DFT results

With PET-OMat-S (machine-learned potential), we obtain for trigonal SbAl3P4 in P3m1 (remark: without LO-TO splitting) a highest phonon wavenumber at q = 0 (without LO–TO splitting) of 435 1/cm.
With rVV10, we obtain for Mo2CrS2Se4 in P3m1 (remark: not the ground state; doubtful; without LO-TO splitting) a highest phonon wavenumber at q = 0 (without LO–TO splitting) of 428 1/cm.
With r²SCAN, we obtain for YTiC in P4/nmm (on the lattice of YTiO) (remark: without LO-TO splitting) a highest phonon wavenumber at q = 0 (without LO–TO splitting) of 758 1/cm.
With GFN1-xTB (tight binding), we obtain for monoclinic ordered Sn0.5Si0.125Ge0.375 in Cm (+1% uniaxial strain along [001], other dimensions held) (remark: without LO-TO splitting) a highest phonon wavenumber at q = 0 (without LO–TO splitting) of 367 1/cm.
With r²SCAN, we obtain for GeSi2 in P-3m1 (at 2 GPa) (remark: without LO-TO splitting) a highest phonon wavenumber at q = 0 (without LO–TO splitting) of 508 1/cm.
With r²SCAN, we obtain for hexagonal Sc3Co in P6_3/mmc (on the lattice of Sc3Sn) (remark: doubtful: the cells may be in different spin or electronic states, so their differences needn't come from the stated change; without LO-TO splitting) a highest phonon wavenumber at q = 0 (without LO–TO splitting) of 395 1/cm.
Calculations on orthorhombic Sc2ZrN3 in Immm (-1.5% uniaxial strain along [010], other dimensions held) with SevenNet-l3i5 (machine-learned potential) (remark: without LO-TO splitting) yield a highest phonon wavenumber at q = 0 (without LO–TO splitting) of 537 1/cm.
Calculations on Sc3Ru2Tl in P4/mmm with GGA-PBEsol (remark: without LO-TO splitting) yield a highest phonon wavenumber at q = 0 (without LO–TO splitting) of 310 1/cm.
With PET-OMAD-S (machine-learned potential), we obtain for orthorhombic Nb4Pt in Fmmm (remark: without LO-TO splitting) a highest phonon wavenumber at q = 0 (without LO–TO splitting) of 212 1/cm.
With GGA-PBEsol, we obtain for monoclinic ZrWMoN2 in Cc (remark: without LO-TO splitting) a highest phonon wavenumber at q = 0 (without LO–TO splitting) of 618 1/cm.
Calculations on tetragonal CrGe2 in I4/mmm with SevenNet-0 (machine-learned potential) (remark: without LO-TO splitting) yield a highest phonon wavenumber at q = 0 (without LO–TO splitting) of 170 1/cm.
With GGA-PBEsol, we obtain for Sc2TeS in R3m (+1% biaxial strain in the (11-20) plane) (remark: without LO-TO splitting) a highest phonon wavenumber at q = 0 (without LO–TO splitting) of 344 1/cm.
Calculations on Li2CdSiSe4 in I-4 (-2.4% uniaxial strain along [100], other dimensions held) with HSE (remark: without LO-TO splitting) yield a highest phonon wavenumber at q = 0 (without LO–TO splitting) of 426 1/cm.
Calculations on FeSi2 in Fm-3m (+3.6% biaxial strain in the (001) plane, other dimensions held) with GGA-PBEsol (remark: doubtful: differences from other cells or methods may come from unequal k-meshes, smearings or other settings; without LO-TO splitting) yield a highest phonon wavenumber at q = 0 (without LO–TO splitting) of 283 1/cm.
With GGA-PBEsol, we obtain for tetragonal SrCaRh2Ge2 in P4mm (remark: without LO-TO splitting) a highest phonon wavenumber at q = 0 (without LO–TO splitting) of 243 1/cm.
With PET-OMat-S (machine-learned potential), we obtain for rhombohedral CaLuTeSe in R3m (remark: without LO-TO splitting) a highest phonon wavenumber at q = 0 (without LO–TO splitting) of 187 1/cm.
With r²SCAN, we obtain for MgHg3SeTe3 in R3m (+0.8% biaxial strain in the (0001) plane) (remark: without LO-TO splitting) a highest phonon wavenumber at q = 0 (without LO–TO splitting) of 254 1/cm.
Calculations on tetragonal In2GaAlAs4 in P-4m2 with LDA (remark: without LO-TO splitting) yield a highest phonon wavenumber at q = 0 (without LO–TO splitting) of 360 1/cm.
With r²SCAN, we obtain for CoMn8 in I4/mmm (remark: not the ground state; doubtful; without LO-TO splitting) a highest phonon wavenumber at q = 0 (without LO–TO splitting) of 281 1/cm.
With r²SCAN, we obtain for tetragonal KAlSiO4 in I-4 (remark: without LO-TO splitting) a highest phonon wavenumber at q = 0 (without LO–TO splitting) of 1036 1/cm.
Calculations on monoclinic YScC in P2/m (+2.4% uniaxial strain along [010]) with GGA-PBEsol (remark: without LO-TO splitting) yield a highest phonon wavenumber at q = 0 (without LO–TO splitting) of 534 1/cm.
Calculations on cubic LiMoOsAl in F-43m (+2.4% biaxial strain in the (001) plane, other dimensions held) with GGA-PBEsol (remark: without LO-TO splitting) yield a highest phonon wavenumber at q = 0 (without LO–TO splitting) of 451 1/cm.
With PET-OMat-S (machine-learned potential), we obtain for trigonal CaInVF6 in P312 (-2.25% uniaxial strain along [0001], other dimensions held) (remark: without LO-TO splitting) a highest phonon wavenumber at q = 0 (without LO–TO splitting) of 472 1/cm.
With PET-OMAD-S (machine-learned potential), we obtain for trigonal ZnHg5Se4Te2 in P3m1 (remark: without LO-TO splitting) a highest phonon wavenumber at q = 0 (without LO–TO splitting) of 182 1/cm.
Calculations on trigonal InGaNBi in P3m1 with GGA-PBEsol (remark: without LO-TO splitting) yield a highest phonon wavenumber at q = 0 (without LO–TO splitting) of 535 1/cm.
With r²SCAN+rVV10, we obtain for trigonal HfTiSe2Te2 in P3m1 (+2% biaxial strain in the (0001) plane, other dimensions held) (remark: without LO-TO splitting) a highest phonon wavenumber at q = 0 (without LO–TO splitting) of 270 1/cm.
With r²SCAN, we obtain for rhombohedral Cs4HgP2 in R-3m (remark: without LO-TO splitting) a highest phonon wavenumber at q = 0 (without LO–TO splitting) of 319 1/cm.
With PET-OMAD-S+D3(BJ) (machine-learned potential), we obtain for rhombohedral Mg2Hg3Se3Te2 in R3m (-3% biaxial strain in the (0001) plane) (remark: without LO-TO splitting) a highest phonon wavenumber at q = 0 (without LO–TO splitting) of 325 1/cm.
Calculations on monoclinic ThSe2Cl2 in C2/m (-1.5% biaxial strain in the (001) plane) with rVV10 (remark: without LO-TO splitting) yield a highest phonon wavenumber at q = 0 (without LO–TO splitting) of 266 1/cm.
Calculations on monoclinic CoV2S6 in C2/m with rVV10 (remark: without LO-TO splitting) yield a highest phonon wavenumber at q = 0 (without LO–TO splitting) of 417 1/cm.
With GGA-PBEsol, we obtain for CuSiAsSe in R3m (remark: without LO-TO splitting) a highest phonon wavenumber at q = 0 (without LO–TO splitting) of 437 1/cm.
With GGA-PBEsol, we obtain for tetragonal NbPd6Sn in P4/mmm (remark: without LO-TO splitting) a highest phonon wavenumber at q = 0 (without LO–TO splitting) of 220 1/cm.